First-principles data

[DFT-r2SCAN] C3NScSn3 (Pm): mean electron effective mass = 0.20 electron masses
[HISS] AlGaSe6Zn3 (R3m): mean electron effective mass = 0.17 electron masses
[GLLB-SC] AsMgTl (P4/nmm): mean electron effective mass = 0.19 electron masses
[DFT-r2SCAN] ClCs2I4K3 (Immm): mean electron effective mass = 0.37 electron masses
[WC] IrNaSe2 (R-3m): mean electron effective mass = 0.27 electron masses
[HISS+SOC] Ba3BeN2S (P4/mmm): mean electron effective mass = 0.45 electron masses
[DFT-r2SCAN] Y5LaN6 (C2/m) (remark: doubtful): mean electron effective mass = 0.21 electron masses
[TM] Bi2AsSeS (C2/m) (remark: doubtful: the gap is so narrow that the bands may be inverted): mean electron effective mass = 0.21 electron masses
[DFT-r2SCAN] PbZnSeTe (R3m): mean electron effective mass = 0.53 electron masses
[DFT-PBEsol] Mg3ZnSi2O8 (Cm): mean electron effective mass = 0.38 electron masses
[DFT-HSE06] O4ScTa (Cmc21) (remark: doubtful): mean electron effective mass = 1.83 electron masses
[GAM] CuAuAl2O4 (P-6m2), 1 + 1 superlattice: mean electron effective mass = 0.62 electron masses
[DFT-r2SCAN] Ba2O2Te (C2/m): mean electron effective mass = 0.44 electron masses
[rVV10] Sn6SiS8 (F-43m): mean electron effective mass = 0.38 electron masses
[DFT-r2SCAN] SrCa3Mg2Se6 (C2) (remark: doubtful): mean electron effective mass = 0.41 electron masses
[PBEsol+SOC] AgCl6Fr2In (Fm-3m): mean electron effective mass = 0.26 electron masses